{"formula": "Pt₃Se₄Te₂(010) slab", "sg": "C2/m", "case": "3.9 Å slab", "xc": "r²SCAN+rVV10", "remark": "doubtful: it includes the strain energy of another functional's geometry", "surface formation energy [J m-2]": 0.6}
{"formula": "FeCoSi₄(11-20) slab", "sg": "R-3m", "case": "7.6 Å slab", "xc": "SevenNet-l3i5 (machine-learned potential)", "surface formation energy [J m-2]": 1.7}
{"formula": "GaAlO₃(10-11) slab", "sg": "R-3", "case": "4.0 Å slab", "xc": "optB88-vdW", "remark": "doubtful: it includes the strain energy of another functional's geometry", "surface formation energy [J m-2]": 1.4}
{"formula": "FeSi-type ruthenium monosilicide(001) slab", "sg": "P2₁3", "case": "4.7 Å slab", "xc": "DFT-LDA", "surface formation energy [J m-2]": 2.4}